Computed values

[transition-state theory on rev-vdW-DF2//r2SCAN+rVV10] AlN(0001) surface terminated by NH2 on three quarters of the top Al and by NH3 on the remaining quarter, reaction N-H* + Ru(C6H6)(chd) → N-Ru(chd)(C6H6·H)* (Ru(C6H6)(chd) = (benzene)(1,3-cyclohexadiene)ruthenium), 1.00 nm² cell, gas at 10 Pa (remark: this method missed its lab check on sticking probabilities; a higher saddle may lie on the way; a lower path may exist; the polar slab has an unscreened field; with estimated vibrations): log10 of the rate constant from the adsorbed state in s⁻¹ at 250 °C = -20.2
[r2SCAN-D4//PBE0-D3(BJ)] gas-phase reaction TiCl4(C2H4) → TiCl4 + C2H4 (remark: not checked against measurements; a ligand is only loosely held): bond dissociation enthalpy at 298 K = 5.3 kJ mol⁻¹
[r2SCAN meta-GGA] amorphous ternary oxide containing indium and gallium in a mole ratio of 1 to 2, O atom (bonded to 3 Ga; 3.00 Å from the defect) at an O vacancy holding two H (charge +2; as one H on metal and a hydroxyl; the missing O was bonded to 1 In and 2 Ga; nearest metals Ga at 1.8 Å, In at 2.1 Å, Ga at 2.2 Å, In at 3.3 Å and Ga at 3.6 Å) (remark: not checked against measurements; a learned potential made the glass; the structure isn't a minimum in HSE06; without the cell's charged background, about 0.2 eV higher per unit of positive charge; with the core hole its sign may differ): initial-state chemical shift of the O 1s binding energy from its mean in the defect-free film = 0.98 eV, initial-state oxygen 1s core-electron binding energy minus that of the same atom without the defect = 0.35 eV
[PBE0-D3(BJ)//ωB97X-D3(BJ)] Ge(NH2)3 + F⁻ channel of DEA to gaseous GeF(NH2)3 (remark: not checked against measurements): thermodynamic threshold energy at 0 K = 2.21 eV
[r2SCAN+rVV10] a-HfO2 with a surface OH coverage of 6.7 per nm², full inhibitor layer of hexamethyldisilazane (bound by SiMe3(NHSiMe3) + H* → SiC3H9* + SiC3H11N), 1.19 nm² cell, 2.5 molecules per nm² (remark: this method missed its lab check on layers' densities and losses; one patch of a glass that a learned potential made; this layer may not form): reaction energy per molecule, averaged over the layer = -0.75 eV, ΔE for re-adding the most weakly bound molecule to the layer = -0.59 eV
[r2SCAN+rVV10] α-quartz SiO2(0001) with 9.7 geminal silanols per nm², after replacing 0.7 OH per nm² by Cl, reaction OH(surface) + HCl(g) → Cl(surface) + H2O(g), 1.44 nm² cell (remark: not checked against measurements): average reaction energy from zero to this coverage = 0.49 eV
[r2SCAN-D4//ωB97X-D3(BJ)] gas-phase reaction Si(CH3)3(NHSi(CH3)3) + cyclo[NHSiH2NHSiH2] → Si(CH3)3(cyclo[NSiH2NHSiH2]) + Si(CH3)3(NH2), second reactant: a molecular model of a silazane ring of two Si; surface modeled: silicon nitride (remark: not checked against measurements; a structure keeps a stray imaginary mode): ΔrH(298 K) = -13.9 kJ mol⁻¹
[RPBE//r2SCAN+rVV10] (0001) surface of GaN, hydrogen-terminated away from the reaction site, reaction NH3(g) + CH3* → NH2* + CH4(g) (exchange with a surface group; the molecule's H atom bonds to the surface group's C atom, and the rest of the molecule stays on the surface) at a surface Sc atom next to Ga, H on three top atoms in four, a neighbouring Ga bears H, 1.05 nm² cell (remark: not checked against measurements): precursor-state adsorption energy before reaction (negative = bound) = -1.23 eV, energy change on going from the separated reactants to the separated products = -2.03 eV, reaction energy from separated reactants to adsorbed products, before desorption = -1.87 eV, product desorption energy = -0.17 eV
[harmonic transition-state theory on RPBE//rev-vdW-DF2] decomposition of adsorbed SiI2N(C(CH3)(NCH(CH3)2))(CH(CH3)2) to adsorbed SiIN(C(CH3)(NCH(CH3)2))(CH(CH3)2) and an adsorbed iodine atom on the Ni/Si-terminated (111) surface of NiSi (remark: the saddle has no imaginary mode on a rigid slab; close to its periodic image, so may depend on the cell's size): log10(kf/s⁻¹) at 200 °C = 11.5, log10(kf/s⁻¹) at 300 °C = 11.7, log10(kf/s⁻¹) at 400 °C = 11.8
[r2SCAN+rVV10] V adatom on substrate-free graphene with a V2 (divacancy) defect (remark: not checked against measurements; leaving the opening costs more): permeation barrier across the sheet, referenced to the landing site = 0.85 eV
[PBEsol on rescaled r2SCAN geometries] cubic PtAl (#198), freestanding 0.49-nm-thick (100)-oriented thin film, 4 atomic layers, both faces Al/Pt-terminated and cut 0.92 Å above the next Al/Pt layer, 300 K, current along the less conductive in-plane <100> axis (remark: not checked against measurements): ballistic-limit G/W = 4.11 G₀/nm, area-specific ballistic conductance G_bal/A = 0.654 ×10¹⁵ S/m², bulk-normalized ballistic conductance per area = 3.13, bulk-normalized conductivity (CRTA, same τ as bulk) = 3.97
[r2SCAN on r2SCAN+rVV10 geometries] bare Ru(0001), Cl atom (bonded to Zr, and to Ru of the surface; one of 2 alike) of intact adsorbed ZrCl4, coverage 0.99 per nm²: Bader charge on Cl in the ground state = -0.62 e, net Bader charge of the core-ionized chlorine atom, core-hole charge included = -0.04 e, Bader electrons gained by the adsorbate upon core-hole creation (overestimates the charge transfer) = 0.61
[LAK on r2SCAN geometries] amorphous InGaZnO4, O atom (bonded to 2 In and 2 Ga; 2.44 Å from the defect) at an O vacancy (charge 0; the missing O was bonded to 1 In, 1 Ga and 1 Zn; nearest metals In at 1.8 Å, Zn at 1.9 Å, Ga at 2.3 Å, In at 2.9 Å and In at 3.5 Å) (remark: such values missed their lab check; a learned potential made the glass): ¹⁷O quadrupolar coupling constant C_Q = 3.32 MHz
[r2SCAN-D4/SMD//B3LYP-D4] reaction of F⁻ with the SiH(SiH3)2–Cl cluster model of halogen-etched Si that breaks the Si–Cl bond in water, 3 further explicit waters, etchant at 1 mol/L, associative path (remark: this method missed its lab check; no saddle was found, so a constrained structure stands in for it; in ωB97M-V/SMD it lies below a neighboring minimum, so is no barrier from that side): Gibbs free energy of the first transition state (Si-F bond formation) relative to the separated reactants at 25 °C = 29.4 kJ mol⁻¹
[ωB97M-V/SMD//B3LYP-D4] Si–O bond scission by aqueous HF in the presence of H3O⁺ for the SiH3–OSiH3 cluster model of hydrogen silsesquioxane (HSQ), 3 further explicit waters, etchant at 1 mol/L, its parts already together, associative path (remark: this method missed its lab check): ΔG of the reactant complex vs. separated reactants (25 °C) = 35.5 kJ mol⁻¹, relative Gibbs energy of intermediate 1 (adduct, 25 °C, separated reactants = 0) = 55.2 kJ mol⁻¹, relative free energy at 25 °C of the adduct formed as the second intermediate, with the sum of the isolated reactants set to zero = 24.6 kJ mol⁻¹, G(product complex) − G(separated reactants) at 25 °C = 16.8 kJ mol⁻¹
[HSE06 hybrid DFT] wurtzite Al0.67Sc0.33N with Zn on 8.33% of the cation sites and Hf on 8.33% of the cation sites, stress-free, one quasi-random Al24Sc16Hf4Zn4N48 cell, single domain (remark: the same calculation in r2SCAN+rVV10 missed its lab check; uncertain, as one strain is very soft): d31 piezoelectric coefficient = -15.9 pm/V, d15 piezoelectric coefficient = -2.0 pm/V
[DD-PBE0 on HSE06 geometries] alpha-Al2O3, complex formed by a C substitutional on Al and H at an interstitial site, charge -1, spin 1/2, about C1 symmetry, nucleus: C with 1 H at 1.05 Å and 2 O at 1.40 to 1.42 Å, part of the defect and with the most spin (remark: this charge is never the stable one): carbon-13 contact hyperfine coupling = 456 MHz, dipolar part of the ¹³C hyperfine interaction, (A∥ − A_iso)/2 = 79.0 MHz, site spin magnetisation (Voronoi-cell integration) = 0.712 electrons
[DD-r2SCAN] GaN, complex formed by a Ge substitutional on Ga and a Ga monovacancy, in its lowest form at each charge (remark: not checked against measurements): ΔV_rel (q = -2, EF = EV) = 2.0 Å³, Ω_rel for q = -2 with EF at the conduction-band minimum = -10.1 Å³, linear strain dependence of the formation energy under in-plane biaxial tension on (001), defect charge -2, Fermi level pinned at the valence band edge = 1 meV/%, minimum ∂E_form/∂ε over orientations, uniaxial tension along [100] with lateral relaxation, charge state -2, Fermi level at Ev = -2 meV/%, formation energy change per unit tensile strain under [100] uniaxial stress, highest value over orientations, q = -2, EF at the valence band maximum = 2 meV/%
[r2SCAN+rVV10] wurtzite Al0.67Sc0.33N(0001) capacitor with short-circuited Al(111) electrodes, 8 cation planes thick, ordered alloy with zigzag chains of the rarer cation, fcc Al strained to fit the film, abrupt single-domain model, with 1/3 H added for each outermost cation at its top interface, polarized toward the top interface, at the interface that the polarization points toward (remark: not checked against measurements; an electrode reconstructed): density of atomic contacts across the interface between film-side H and electrode-side Al = 3.6 per nm², minimum distance between H in the film and Al in the electrode = 1.62 Å, average length of interfacial contacts between H atoms of the film and Al atoms of the electrode = 1.62 Å, density of atomic contacts across the interface between film-side Sc and electrode-side Al = 10.9 per nm², minimum distance between Sc in the film and Al in the electrode = 3.16 Å, average length of interfacial contacts between Sc atoms of the film and Al atoms of the electrode = 3.19 Å
[transition-state theory on rev-vdW-DF2//r2SCAN+rVV10 (no better than guessing on published processes)] pair of bare W(110) and, as its reference, amorphous SiO2 with 4.1 OH/nm², initial uptake of (cyclopentadienyl)tris(dimethylamido)hafnium after the inhibitor C6H6 (100 Pa; a layer with a one-molecule gap in each cell wherever it stays), precursor at 10 Pa (remark: this method missed its lab check on sticking probabilities; first steps on ideal surfaces, not a film's selectivity; one patch of a glass that a learned potential made; the slab has a lower form; this approach missed its lab check on selectivity; uptake on W(110) is rough): log10 of the ratio of the uptake rate on W(110) to that on SiO2 at 250 °C = -5.2, log10 of the ratio of the uptake rate on W(110) to that on SiO2 at 350 °C = -6.1
[rev-vdW-DF2] the reaction H2* + Cl* → HCl* + H* on Rh(111) precovered with 4.0 Cl per nm², 1.01 nm² cell (remark: a stray imaginary mode, so a lower structure may lie near; DFT didn't follow the whole path): H–H distance at the transition state (breaking bond) = 0.75 Å, d(H–Cl) at the transition state for the incipient bond = 3.96 Å, rigid-slab imaginary frequency at the first-order saddle point, given as a positive number = 148 cm-1, net atomic Bader charges summed over the adsorbate in the transition state = -0.38 e, zero-point energy correction to the forward activation energy = -0.08 eV
[RPBE] B at the coincidence interface of Ir(111) with β-Si3N4(0001), one solute atom per 1.60 nm², matched at 25:3 surface cells, rotated by 30°, Si3N4 strained by 3.2% and 3.2% (remark: the same calculation in r2SCAN missed its lab check; an idealized interface, with no sites tried inside the Si3N4; the fracture surfaces are metastable; includes a transfer of charge that parted faces wouldn't have): Rice-Wang embrittlement energy per solute atom, signed negative for embrittlers and positive for cohesion enhancers, solute ending up on the Si3N4 fracture surface = 1.43 eV
[HSE06 hybrid DFT] •Ga≡N3 defect near the interface of SiO2 on polar-face Al0.25Ga0.75N, 0.6 Å into the Al0.25Ga0.75N from interface 1, the metal face, (0001), of Al0.25Ga0.75N against SiO2, total charge +1, reaction: Ga-H + H on an anion → bare Ga + H2 (remark: one path at one site in one model; not checked against measurements): activated-complex energy relative to an isolated uncharged dangling bond, H2 in vacuum and a hole at the Al0.25Ga0.75N valence-band top = -2.74 eV, ΔE of the final state (reference: dangling bond alone at q = 0, free H2, one hole at the Al0.25Ga0.75N VBM) = -2.97 eV
[r2SCAN meta-GGA] amorphous 3:1:1 indium-gallium-zinc oxide, In atom (neighbours O at 2.05, 2.08, 2.11, 2.19 and 2.33 Å; nearest metal In at 3.17 Å; 2.08 Å from the defect) at an O vacancy (charge +2; the missing O was bonded to 1 In and 2 Ga; nearest metals Ga at 2.0 Å, In at 2.1 Å, Ga at 2.3 Å, Zn at 2.7 Å and In at 3.4 Å) (remark: such values missed their lab check, which had only other elements; a learned potential made the glass; the sign means little, as η is near 1): ¹¹⁵In NQCC (C_Q) = -274 MHz, asymmetry parameter η of the electric field gradient tensor = 0.94
[r2SCAN+rVV10] P42/nmc tetragonal Hf0.5Zr0.5O2 containing 12.5% cerium on the metal sites, clamped to the polar phase's (001) plane at -2% biaxial strain, in its own lowest orientation, one quasi-random Hf14Zr14Ce4O64 cell: effective number of nearest neighbors of O = 3.3, mean bond length around O = 2.160 Å
[scalar-relativistic CCSD(T)] As–Nb pair (neutral atoms, isolated), lowest electronic state found, relative to the separate atoms (remark: not checked against measurements): pair potential V(r) at r = 0.9 Å = 245.9 eV, pair potential V(r) at r = 1 Å = 159.6 eV, pair potential V(r) at r = 1.1 Å = 104.2 eV, pair potential V(r) at r = 1.2 Å = 67.97 eV, pair potential V(r) at r = 1.3 Å = 43.61 eV, pair potential V(r) at r = 1.4 Å = 27.45 eV
[PBE0-D3(BJ)] gaseous Pd(EtCp)2 (remark: a ground state's spin is unsure): shortest centre–ligand Pd–C bond length = 2.352 Å, longest center-to-ligand Pd-C distance = 2.390 Å, IAO charge on the central Pd = 0.82 e, atoms-in-molecules (AIM) charge of the central Pd atom = 0.50 e
[DFT (PBEsol)] Al,Ta-codoped polar orthorhombic ZrO2 (Pca2₁) with 6.25% Al and 6.25% Ta on the cation sites, stress-free, one quasi-random Zr28Al2Ta2O64 cell (remark: not checked against measurements): computed energy band gap (counting any defect levels) = 3.68 eV
[optB88-vdW//rev-vdW-DF2] the reaction MoF2* + H* → MoF* + HF* on Mo(110) (remark: this method puts whole depositions too far uphill): energy of reaction with all species adsorbed separately = 2.03 eV
[r2SCAN on HSE06 geometries] Si, complex formed by a vacancy and F at an interstitial site, charge 0, spin 1/2, about Cs symmetry, nucleus: Si with 4 Si at 2.35 to 2.36 Å, 3.72 Å from the atom with the most spin: site spin magnetisation (Voronoi-cell integration) = 0.039 electrons
[r2SCAN-D4//ωB97X-D3(BJ)] gas-phase dissociation FeCp(NH2) → FeCp + NH2 (remark: not checked against measurements; a ground state's spin is unsure): ΔE_diss(0 K) = 3.52 eV
[RPBE//rev-vdW-DF2] the reaction Co(tmeda)Cl2* + Al(C2H5)3* → Co(tmeda)Cl* + Al(C2H5)3Cl* on Al/Co-terminated CoAl(110), tmeda: tetramethylethylenediamine (remark: this method puts whole depositions too far uphill; may include the slab's own magnetism): energy of reaction with all species adsorbed separately = 0.01 eV